First-principles data

Q: What does optB88-vdW give for cubic Ba₂IrZnO₆ (Fm3̄m) (remark: not the ground state)?
A: The energy of formation is -2.18 eV/atom.

Q: What does DFT-r2SCAN give for triclinic Hf₁₂Te₃S (P1)?
A: The energy of formation is -0.47 eV/atom.

Q: What does DFT-r2SCAN give for monoclinic TaPbSeS (C2/m)?
A: The energy of formation is -0.90 eV/atom.

Task: estimate the DFT (LDA) result for rhombohedral Hf₂PSe (R3m).
Answer: energy of formation -1.29 eV/atom

Q: What does DFT-PBEsol give for hexagonal Zr₃Rh₂PdAl₃ (P6̄2m)?
A: The energy of formation is -0.85 eV/atom.

Q: What does DFT-PBEsol give for triclinic Cu₃AgSn₂S₄Se₂ (P1)?
A: The energy of formation is -0.30 eV/atom.

Task: estimate the vdW-DF-C09 result for CsRb3Li2Sb2 (Pm) (remark: doubtful: it includes the strain energy of another functional's geometry).
Answer: energy of formation -0.58 eV/atom

Q: What does DFT-r2SCAN give for Sc2Pt5Zn (Pbam)?
A: The energy of formation is -1.14 eV/atom.

Task: estimate the MACE-MPA-0 (machine-learned potential) result for orthorhombic KTlHgSnTe₄ (I222).
Answer: energy of formation -0.43 eV/atom

Task: estimate the MACE-MPA-0 (machine-learned potential) result for tetragonal Nb₂Ru₃Al (P4/mmm).
Answer: energy of formation -0.45 eV/atom

Task: estimate the DFT-HSE06 result for orthorhombic Ba₂Cu₂S₃O (Fmmm).
Answer: energy of formation -1.16 eV/atom

Task: estimate the DFT-PBEsol result for tetragonal TaPd₂ (I4/mmm).
Answer: energy of formation -0.46 eV/atom

Task: estimate the BEEF-vdW result for rhombohedral Ti₃W₄ (R3̄m).
Answer: energy of formation -0.01 eV/atom

Q: What does optB86b-vdW give for orthorhombic NbPdSi (Pnma) (remark: doubtful: it includes the strain energy of another functional's geometry)?
A: The energy of formation is -0.68 eV/atom.

Task: estimate the r²SCAN+SOC result for rhombohedral Sr₃Ca₅ (R3̄m).
Answer: energy of formation 0.02 eV/atom

Q: What does PET-OMAD-S (machine-learned potential) give for monoclinic Y₆Cu₆In₂Ge (C2/m)?
A: The energy of formation is -0.43 eV/atom.

Q: What does DFT-HSE06 give for orthorhombic LaGa₂Al₄ (Cmmm) (remark: doubtful: it includes the strain energy of another functional's geometry)?
A: The energy of formation is -0.32 eV/atom.

Q: What does DFT-HSE06 give for monoclinic CoCr₂Te₄ (C2/m) (remark: doubtful: it includes the strain energy of another functional's geometry)?
A: The energy of formation is -0.47 eV/atom.

Q: What does PET-MAD-S 1.6 (machine-learned potential) give for monoclinic BaHBr₂ (P2/m)?
A: The energy of formation is -2.00 eV/atom.

Task: estimate the BEEF-vdW result for monoclinic TaSn₂S₆ (C2/m) (remark: doubtful: it includes the strain energy of another functional's geometry).
Answer: energy of formation -0.60 eV/atom

Task: estimate the DFT-HSE06 result for V8N (P42/mnm) (remark: doubtful: it includes the strain energy of another functional's geometry).
Answer: energy of formation -0.41 eV/atom

Task: estimate the DFT-r2SCAN result for orthorhombic Zr₆AlGaSe₂ (Amm2).
Answer: energy of formation -0.80 eV/atom

Task: estimate the DFT (LDA) result for hexagonal Ni₂SnTe₂ (P6₃/mmc).
Answer: energy of formation -0.20 eV/atom

Task: estimate the MACE-MPA-0 (machine-learned potential) result for tetragonal WAs (I4₁md).
Answer: energy of formation 0.16 eV/atom